Simulation summary

BaAgCuSiSe<sub>4</sub> [I-4, no. 82], (001) surface
functional: r²SCAN
remark: may be polar
specific surface energy: 0.57 J m⁻²

pyrochlore La<sub>2</sub>Hf<sub>2</sub>O<sub>7</sub>
functional: r²SCAN
net magnetization: 0.00 μ_B/atom

AgTi3Se6 [P-31m]
functional: r²SCAN
average volume per atom: 22.4 Å³ per atom

Ca<sub>4</sub>Ga<sub>6</sub>O<sub>12</sub>(O<sub>2</sub>) [Cmc2<sub>1</sub>, no. 36], (131) surface
functional: r²SCAN
specific surface energy: 1.11 J m⁻²

BaLaYSnOS [P4/nmm, no. 129]
functional: r2SCAN+rVV10
bulk modulus: 65 GPa

TaW<sub>2</sub>MoTcO<sub>15</sub> [P-1, no. 2]
functional: r²SCAN
bulk modulus: 43 GPa

Rb<sub>2</sub>CuNbTe<sub>4</sub> [C2, no. 5]
functional: r2SCAN+rVV10
net magnetization: 0.00 μ_B/atom

Sc<sub>2</sub>MgC [R-3m, no. 166]
functional: r²SCAN
shear modulus G: 23 GPa
Young's modulus: 61 GPa

CuHg<sub>2</sub>AlTe<sub>4</sub> [I-4, no. 82]
functional: HSE
calculated bandgap energy: 1.02 eV

Hf<sub>5</sub>Ge<sub>3</sub> [P6<sub>3</sub>/mcm, no. 193]
functional: r²SCAN
mass density: 12.15 g/cm3
atomization energy per atom: 6.17 eV atom⁻¹
DOS at E<sub>F</sub>: 0.37 per eV per atom

Co3Rh2Pd4 [Cm]
functional: r²SCAN
calculated bandgap energy: 0.00 eV

YOF [Pnma, no. 62], (100) surface
functional: r²SCAN
valence band maximum below the vacuum level: 6.47 eV

V<sub>2</sub>Re [P-3m1, no. 164], (10-14) surface
functional: r²SCAN
vacuum work function: 4.13 eV

YRh<sub>2</sub> [P6<sub>3</sub>/mmc, no. 194]
functional: r²SCAN
mass density: 9.28 g/cm3
energy relative to competing phases: 17 meV atom⁻¹
atomization energy per atom: 5.76 eV atom⁻¹
DOS at E<sub>F</sub>: 0.67 per eV per atom

CaMgSe<sub>2</sub> [R-3m, no. 166]
functional: r²SCAN
mass density: 3.98 g/cm3
energy relative to competing phases: 27 meV atom⁻¹
atomization energy per atom: 4.08 eV atom⁻¹

Ni<sub>7</sub>FeO<sub>8</sub> [Fm-3m, no. 225]
functional: r2SCAN+U
mass density: 6.65 g/cm3
energy relative to competing phases: 24 meV atom⁻¹